Simulation summary

According to ωB97M-V/SMD//B3LYP-D4, the intermediate in the aqueous cleavage of the Ge-H bond of Ge(SiH3)(OH)2-H (a cluster model of SiGe) by water (3 further explicit waters, in pure water, associative path; at this point: adduct) has a Ge-H Wiberg bond order (bond to the leaving group) of 0.89, an intrinsic atomic orbital charge on the central Ge of 0.98 e and an intrinsic atomic orbital charge on the leaving H of -0.13 e.